First-principles data

| compound | space group | functional | remark | formation energy [eV/atom] |
|---|---|---|---|---|
| BaGaAl | P-6m2 | SCAN+rVV10 | doubtful: it includes the strain energy of another functional's geometry | -0.42 |
| Mg3Zn2Sn | P4/mmm | DFT-LDA | doubtful: it includes the strain energy of another functional's geometry | -0.03 |
| orthorhombic CaAg₂GeS₄ | I222 | HSE | - | -0.79 |
| orthorhombic SrEuAg₂Cu₂Ge₄ | C222 | r²SCAN | - | -0.38 |
| monoclinic magnesium mercury selenide MgHg₂Se₃ | Cm | PET-MAD-S 1.6 (machine-learned potential) | - | -0.65 |
| orthorhombic Ag₃SF₂ | Immm | HSE | doubtful: it includes the strain energy of another functional's geometry | -0.72 |
| tetragonal Ta₂Ru intermetallic | P4/mmm | BEEF-vdW | - | -0.28 |
| L12 TiIr3 | Pm-3m | optB88-vdW | - | -0.73 |